DFT results

indium monosulfide (space group Pnnm) by GLLB-SC -> conduction-band effective mass 0.52 mₑ [measured: electron mass = 0.4 m_e (orthorhombic)]
C6H8I4Hg2N2 (space group P-1) by optB88-vdW (remark: doubtful: it includes the strain energy of another functional's geometry) -> formation energy per atom -0.24 eV/atom
AlNi5As (space group P4/mmm) by DFT-LDA -> density of states within about 0.2 eV of the Fermi energy 0.182 states/eV per atom
NCl (space group F-43m) by rev-vdW-DF2 -> mean atomic volume 17.2 Å³/atom